Rb₂NaRhI₄Br₂ in C2/m by r2SCAN meta-GGA => energy of formation -1.33 eV/atom
Ta₃TiV₂N₆ in P6̄ by HSE06 hybrid DFT => theoretical band gap 0.00 eV
LiAsF₆ in Fm3̄m by PET-MAD-S 1.6 (machine-learned potential) => volume 13.2 Å³/atom
BaMgO₂ in P3₁21 by r2SCAN meta-GGA => volume 17.0 Å³/atom
ZrN in P6₃/mmc by r2SCAN meta-GGA => density 7.239 g/cm³, mean distance to the nearest neighbour 2.295 Å, lattice constant a 3.186 Å, lattice constant c 5.492 Å, mean distance from the Zr site to its 6 nearest neighbours 2.295 Å; vs experiment: ZrN (cubic, Fm-3m): density = 7.32 g/cm³ (293 K)
In2Al4P3Sb3 in P3m1 by HSE06 hybrid DFT => energy of formation -0.35 eV/atom
CdZn₂Se₃ in Imm2, P = 2 GPa by HSE06 hybrid DFT => theoretical smallest direct gap 2.087 eV
ZrP2O6F2 in P-3m1 by HSE06+D3(BJ) (remark: doubtful) => hole mass (harmonic mean over directions) 2.109 m_e
Al₃AsSb₂ in P3m1, biaxially strained by -0.8% in the (0001) plane by r2SCAN meta-GGA => volume 26.9 Å³/atom
Li₃PS₄ in I4̄3m by HSE06 hybrid DFT => theoretical band gap 2.90 eV
TiTaNbIr in F-43m by DFT (PBEsol) => lowest optical phonon at the zone centre (negative if imaginary) 157.5 cm⁻¹, electron-phonon coupling constant λ 0.342, electrons' mean free path at 300 K 6.957 nm
Ti₂MoAl in Fm3̄m by r2SCAN meta-GGA => energy of formation -0.36 eV/atom
In₄GeSb₂Se in I4̄2m by DFT (PBEsol) => elastic constant C44 26.04 GPa, Poisson's ratio (Hill average) 0.304, longitudinal speed of sound in a polycrystal 3.563 km/s, transverse speed of sound in a polycrystal 1.892 km/s, elastic Debye temperature 198.3 K
ordered InSe₂.₅S₀.₅ in P1 by HSE06+D3(BJ) => mean electron mass 0.28 m_e
BaCaZnBi2 in Cmc21 by AK13 => hole mass (harmonic mean over directions) 0.332 m_e
LiBiS₂ in R3̄m, biaxially strained by +0.75% in the (0001) plane by GW (G0W0@PBE) => theoretical smallest direct gap 1.936 eV
Y₆MoO₁₂ in R3̄, +1.5% [112̄0] uniaxial strain by DFT (PBEsol) => lowest optical phonon at the zone centre (negative if imaginary) 103.8 cm⁻¹, mean electronic relative permittivity 4.915, long-wavelength refractive index (mean over directions) 2.217
ordered Mo₀.₇₅W₀.₂₅O₃ in P1, biaxially strained by +3% in the (001) plane by PET-OMAD-S (machine-learned potential) => energy relative to the unstrained cell 2.450 meV/atom, mean in-plane stress, positive in tension 0.459 GPa
MgBeGe2P4 in I-4, +2% biaxial strain in the (110) plane, other dimensions held by PET-OMAD-S (machine-learned potential) (remark: without LO-TO splitting) => top optical phonon 506 cm-1
AcLaTl₂Se₂S₂ in P2/m, strained +2.25% in shear between [010] and [100] by r2SCAN meta-GGA (remark: without LO-TO splitting) => top optical phonon 226 cm-1
ordered AgI₀.₂₅Cl₀.₇₅ in Pm3̄m by HSEsol (remark: doubtful: it includes the strain energy of another functional's geometry) => energy of mixing from AgCl and AgI in the Fm-3m structure 19.41 meV/atom
Y₂AsTe in R3m, in the unit cell of Sc₂AsTe by HSE06 hybrid DFT => density of states within about 0.2 eV of the Fermi level 0.396 states/eV per atom, mean Fermi velocity 4.915 10⁵ m/s
SeS in P1, biaxially strained by +3% in the (010) plane by r2SCAN+D3(BJ) (remark: doubtful: it relaxed to a cell whose proportions differ from the given one's by over 8%; without LO-TO splitting) => top optical phonon 426 cm-1
TaZr₃Ti₂N₆ in P3̄m1 by HSE06 hybrid DFT => energy of formation -1.66 eV/atom